{"formula": "ordered Co2Ge0.5Si0.5", "sg": "P4/mmm", "xc": "PBEsol", "net spin moment [μ_B/atom]": 0.21}
{"formula": "SrMnGa3", "sg": "Pm-3m", "xc": "PBEsol", "net spin moment [μ_B/atom]": 0.00}
{"formula": "MnB4", "sg": "Pnnm", "xc": "MS0", "net spin moment [μ_B/atom]": 0.13}
{"formula": "Mn2GeSe4", "sg": "I-42m", "case": "-0.8% uniaxial strain along [001]", "xc": "HSE12s", "net spin moment [μ_B/atom]": 0.00}
{"formula": "V2Zr2Se7Te", "sg": "Pm", "case": "on the lattice of Hf2Zr2Se7Te", "xc": "rev-vdW-DF2", "net spin moment [μ_B/atom]": 0.19}
{"formula": "MnNiSn", "sg": "F-43m", "xc": "MS-PBEl", "net spin moment [μ_B/atom]": 1.25}
{"formula": "Ni2CoGaO6", "sg": "R3", "case": "+3% biaxial strain in the (0001) plane", "xc": "MS1", "net spin moment [μ_B/atom]": 0.20}
{"formula": "Au2Ni2V2O11", "sg": "C2/m", "xc": "PBE+U", "net spin moment [μ_B/atom]": 0.12}
{"formula": "MnFeZrGe2", "sg": "I-4m2", "case": "under 3 GPa", "xc": "LDA", "net spin moment [μ_B/atom]": 0.67}
{"formula": "CuAu-type NiPt", "case": "strained +3% in shear between [001] and [100]", "xc": "v2-sregTM", "net spin moment [μ_B/atom]": 0.56, "experiment": "unstrained NiPt (disordered, Fm-3m): saturation moment per atom 0.25 μB (disordered, vibrating sample magnetometer)"}
{"formula": "Fe3B", "sg": "I-42m", "case": "-2.4% biaxial strain in the (100) plane", "xc": "PBEsol", "net spin moment [μ_B/atom]": 1.22}
{"formula": "CeAs5", "sg": "P21/m", "case": "under 4.5 GPa", "xc": "PBEsol+SOC", "net spin moment [μ_B/atom]": 0.02}
{"formula": "ScAgCu2F8", "sg": "I-4", "case": "+1.2% biaxial strain in the (001) plane", "xc": "r²SCAN", "net spin moment [μ_B/atom]": 0.17}
{"formula": "MnCo2InN", "sg": "P4/mmm", "case": "+0.8% [001] uniaxial strain", "xc": "PBEsol", "net spin moment [μ_B/atom]": 0.76}
{"formula": "ordered Fe3Ga0.5In0.5", "sg": "P4/mmm", "xc": "optB86b-vdW", "net spin moment [μ_B/atom]": 1.74}
{"formula": "MnCu14Sn", "sg": "P4/mmm", "xc": "LDA", "net spin moment [μ_B/atom]": 0.26}
{"formula": "VZrS2Se2", "sg": "P-3m1", "xc": "LDA", "net spin moment [μ_B/atom]": 0.14}
{"formula": "ordered MnSe0.5Te0.5", "sg": "Pmmn", "xc": "r²SCAN", "remark": "not the ground state", "net spin moment [μ_B/atom]": 2.49}
{"formula": "MoTiS2Te2", "sg": "P-6m2", "xc": "rSCAN", "remark": "doubtful: the smearing may have much effect on the result", "net spin moment [μ_B/atom]": 0.02}
{"formula": "Fe2Co5Ni5", "sg": "C2/m", "case": "-0.5% biaxial strain in the (010) plane", "xc": "PBEsol", "net spin moment [μ_B/atom]": 1.36}
{"formula": "CoPt5", "sg": "Amm2", "xc": "HSE06", "net spin moment [μ_B/atom]": 0.68}
{"formula": "CuSiF6", "sg": "P-31c", "case": "on the lattice of CuGeF6", "xc": "PBEsol", "net spin moment [μ_B/atom]": 0.12}
{"formula": "Zn4MnSe4Te", "sg": "I-4", "xc": "PBEsol+U", "net spin moment [μ_B/atom]": 0.50}
{"formula": "C10H22MnN4O16P4", "sg": "P-1", "case": "at 2.5 GPa", "xc": "rVV10", "net spin moment [μ_B/atom]": 0.09}